First-principles data

Crystal	Space group	Functional	Remark	ω_max(Γ) [1/cm]
In2BiAs	I-42d	r2SCAN+rVV10	without LO-TO splitting	212
tetragonal Cu2MgGeTe4	#121	r2SCAN+rVV10	without LO-TO splitting	267